## AuZnGa (No. 216)
r2SCAN meta-GGA results
reflectance at 450 nm: 50 %
reflectance at 550 nm: 76 %
reflectance at 633 nm: 84 %
reflectance at 650 nm: 85 %

## Cu₂HfSn (No. 194)
r2SCAN meta-GGA results
reflectance at 450 nm: 58 %
reflectance at 550 nm: 54 %
reflectance at 633 nm: 52 %
reflectance at 650 nm: 52 %

## Pt₂TlSn (No. 59)
r2SCAN meta-GGA results
reflectance at 450 nm: 50 %
reflectance at 550 nm: 58 %
reflectance at 633 nm: 60 %
reflectance at 650 nm: 60 %

## TaCo₄B₂ (No. 65)
r2SCAN meta-GGA results
reflectance at 450 nm: 59 %
reflectance at 550 nm: 58 %
reflectance at 633 nm: 61 %
reflectance at 650 nm: 62 %

## Y₂Pt₃AgGa₄ (No. 115)
r2SCAN meta-GGA results
reflectance at 450 nm: 48 %
reflectance at 550 nm: 54 %
reflectance at 633 nm: 63 %
reflectance at 650 nm: 64 %

## Ca₄Mg₃In (No. 166)
r2SCAN meta-GGA results
reflectance at 450 nm: 58 %
reflectance at 550 nm: 63 %
reflectance at 633 nm: 61 %
reflectance at 650 nm: 60 %

## La₄Zn₃ (No. 166)
r2SCAN meta-GGA results
reflectance at 450 nm: 63 %
reflectance at 550 nm: 58 %
reflectance at 633 nm: 58 %
reflectance at 650 nm: 58 %

## LaAu₄In₅ (No. 12)
r2SCAN meta-GGA results
reflectance at 450 nm: 61 %
reflectance at 550 nm: 63 %
reflectance at 633 nm: 66 %
reflectance at 650 nm: 66 %

## NbMoPd₄ (No. 47)
r2SCAN meta-GGA results
reflectance at 450 nm: 57 %
reflectance at 550 nm: 56 %
reflectance at 633 nm: 58 %
reflectance at 650 nm: 58 %

## ThRuGa2 (P21/m)
r2SCAN meta-GGA results
reflectance at 450 nm: 52 %
reflectance at 550 nm: 53 %
reflectance at 633 nm: 53 %
reflectance at 650 nm: 53 %

## CaRuRh₂Ga₄ (No. 166)
r2SCAN meta-GGA results
reflectance at 450 nm: 44 %
reflectance at 550 nm: 54 %
reflectance at 633 nm: 50 %
reflectance at 650 nm: 51 %

## PdPtTe₃ (No. 148)
r2SCAN+rVV10 results
reflectance at 450 nm: 57 %
reflectance at 550 nm: 56 %
reflectance at 633 nm: 53 %
reflectance at 650 nm: 54 %

## CaNiSiN (No. 129)
r2SCAN meta-GGA results
reflectance at 450 nm: 30 %
reflectance at 550 nm: 33 %
reflectance at 633 nm: 36 %
reflectance at 650 nm: 37 %

## SrNiRuGa₂ (No. 119)
r2SCAN meta-GGA results
reflectance at 450 nm: 48 %
reflectance at 550 nm: 52 %
reflectance at 633 nm: 54 %
reflectance at 650 nm: 55 %

## EuGaGe (P63/mmc)
r2SCAN meta-GGA results
reflectance at 450 nm: 44 %
reflectance at 550 nm: 47 %
reflectance at 633 nm: 47 %
reflectance at 650 nm: 47 %

## TaAlGe (No. 43)
r2SCAN meta-GGA results
reflectance at 450 nm: 45 %
reflectance at 550 nm: 47 %
reflectance at 633 nm: 51 %
reflectance at 650 nm: 51 %